Relaxed structures from a DFT study of these cases:
- bulk polar (Pca21) ZrO2; stress-free
- bulk fcc Au; stress-free
- a shorted capacitor of polar (Pca21) ZrO2 (111) between Au(111) electrodes; 6 cation planes thick, fcc Au strained to fit the film, abrupt single-domain model

They can include metastable forms, forms that only their symmetry keeps from distorting, and reference structures, such as a clean host or a free molecule. Many lattices were held, and may come from another functional. Learned potentials proposed many of the starting structures, and made any amorphous part.

A periodic stack of film and electrode (35 Au, 48 O and 24 Zr atoms), relaxed in r2SCAN+rVV10 with its third lattice vector free:
107
Lattice="-3.5037 6.2559 0 -7.3049 0 0 3.3083 0.387 32.2682" pbc="T T T"
Zr -5.237 3.142 0.029
Zr -7.483 6.168 -0.003
Zr -9.071 3.221 0.095
O -3.544 1.931 0.54
O -7.075 2.907 0.973
O -9.103 5.338 0.96
O -0.657 0.296 1.738
O -4.731 3.629 2.014
O -6.934 6.188 2.143
O -1.943 3.164 2.279
Zr -3.604 1.963 2.794
O -5.582 1.091 2.852
Zr -7.372 2.054 2.877
Zr -8.79 5.215 3.017
Zr -5.255 5.293 3.098
O -7.063 4.054 3.542
O -1.784 1.151 3.84
O -3.299 5.009 3.923
O -4.161 2.455 4.704
O -8.201 5.778 5.009
O -6.935 2.065 5.124
O -5.441 5.281 5.237
O -1.781 3.226 5.774
Zr -7.115 4.087 5.777
Zr -1.479 1.099 5.946
Zr -3.584 4.163 5.868
Zr -5.251 1.171 6.047
O -3.273 6.177 6.492
O -5.296 3.292 6.818
O -3.28 0.902 6.889
O -7.679 4.587 7.679
O -0.884 1.667 7.952
O -3.132 4.188 8.077
O -5.437 1.15 8.195
O -5.285 5.357 8.731
Zr -3.316 6.22 8.727
Zr -7.091 6.292 8.835
Zr -4.979 3.224 8.905
Zr -1.45 3.301 9.019
O -3.267 2.049 9.45
O -8.81 5.419 9.794
O -6.78 3.039 9.856
O -0.387 0.469 10.632
O -4.39 3.801 10.889
O -6.631 6.303 11.049
O -1.623 3.28 11.167
O -5.286 1.214 11.673
Zr -3.317 2.099 11.685
Zr -7.077 2.16 11.774
Zr -8.48 5.359 11.901
Zr -4.941 5.418 11.971
O -6.756 4.172 12.461
O -1.493 1.304 12.758
O -2.985 5.148 12.809
O -3.921 2.654 13.51
O -7.886 5.934 13.902
O -6.644 2.169 13.975
O -5.15 5.44 14.118
Zr -6.772 4.182 14.634
Zr -1.147 1.213 14.792
O -1.431 3.426 14.77
Zr -3.335 4.288 14.762
Zr -4.971 1.3 14.984
O -2.991 6.296 15.357
O -2.995 1.263 15.566
O -5.039 3.401 15.627
Au -7.016 5.015 17.564
Au -0.318 2.359 17.717
Au -2.956 1.551 17.799
Au -2.38 4.253 17.813
Au -5.551 0.657 18.052
Au -4.414 5.987 18.495
Au -5.075 3.306 18.666
Au -6.829 6.372 20.138
Au -2.794 2.855 20.259
Au -0.046 3.653 20.414
Au -2.168 5.524 20.594
Au -0.775 1.044 21.052
Au -4.783 4.588 21.333
Au -5.385 1.845 21.36
Au -7.118 5.539 22.739
Au -3.002 1.979 22.835
Au -0.274 2.814 23.183
Au -2.434 4.63 23.227
Au -4.543 6.376 23.746
Au 1.716 0.921 24.044
Au -4.992 3.642 24.02
Au 0.032 4.722 25.398
Au -3.162 1.183 25.488
Au -0.455 1.998 25.883
Au -2.578 3.835 25.904
Au -4.691 5.593 26.401
Au -5.137 2.858 26.662
Au -1.907 6.396 26.683
Au -0.06 3.868 28.171
Au -6.772 6.576 28.232
Au -0.558 1.19 28.68
Au -2.645 2.966 28.708
Au -4.749 4.798 28.975
Au 2.032 2.051 29.205
Au -1.989 5.557 29.283
O -4.717 4.887 31.132
O 2.081 1.893 31.398
O -2.353 1.511 31.589
O -0.159 4.568 31.576
O -2.335 5.631 32.043
Zr -0.297 6.585 32.114
